[r²SCAN on HSE06 geometries] low quartz (silicon dioxide), Sn–vacancy defect pair (Sn_Si–V_O), charge +1, spin 1/2, about C1 symmetry, nucleus: Si with 4 O at 1.60 to 1.62 Å, 3.31 Å from the atom with the most spin (remark: this charge is never the stable one; the isotropic part lacks core polarization): isotropic part of the ²⁹Si hyperfine tensor = -23.9 MHz, ²⁹Si anisotropic hyperfine parameter b (with A∥ = a + 2b) = -2.07 MHz
[hybrid DFT (HSE06)] silicon, interstitial Pt atom, charge +1, spin 1/2, about C2h symmetry, nucleus: Si with 4 Si at 2.32 to 2.37 Å, 3.91 Å from the atom with the most spin, mean of 4 alike (remark: probably depends on the cell's size; the isotropic part lacks core polarization): isotropic part of the ²⁹Si hyperfine tensor = -1.61 MHz, ²⁹Si anisotropic hyperfine parameter b (with A∥ = a + 2b) = -2.89 MHz
[r²SCAN on HSE06 geometries] 4H-SiC (space group P63mc), vacancy of C next to a vacancy of C, 4H polytype, charge -1, spin 1/2, on the quasi-cubic site of C and the quasi-cubic site of C, about C1 symmetry, nucleus: Si with 3 C at 1.88 to 1.89 Å, with the most spin (remark: the isotropic part lacks core polarization): isotropic part of the ²⁹Si hyperfine tensor = -446 MHz, ²⁹Si anisotropic hyperfine parameter b (with A∥ = a + 2b) = -45.3 MHz
[r²SCAN on HSE06 geometries] zinc-blende SiGe (space group F-43m), interstitial B, an ordered alloy, charge 0, spin 1/2, about Cs symmetry, nucleus: Si with 4 Ge at 2.40 to 2.46 Å, 5.85 Å from the atom with the most spin (remark: this charge is never the stable one; the isotropic part lacks core polarization): isotropic part of the ²⁹Si hyperfine tensor = -61.5 MHz, ²⁹Si anisotropic hyperfine parameter b (with A∥ = a + 2b) = -4.32 MHz
[r²SCAN on HSE06 geometries] beta-silicon nitride, interstitial Pt atom, charge +1, spin 1/2, about Ci symmetry, nucleus: Si with 4 N at 1.73 to 1.74 Å, 5.65 Å from the atom with the most spin, mean of 2 alike (remark: the isotropic part lacks core polarization): isotropic part of the ²⁹Si hyperfine tensor = -0.69 MHz, ²⁹Si anisotropic hyperfine parameter b (with A∥ = a + 2b) = -0.19 MHz
[PBEsol on HSE06 geometries] sinoite (disilicon dinitride oxide), missing O atom, charge -1, spin 1/2, about C1 symmetry, nucleus: Si with 3 N at 1.79 to 1.84 Å and 1 Si at 2.38 Å, with the most spin (remark: the isotropic part lacks core polarization): isotropic part of the ²⁹Si hyperfine tensor = 2.59 MHz, ²⁹Si anisotropic hyperfine parameter b (with A∥ = a + 2b) = -19.1 MHz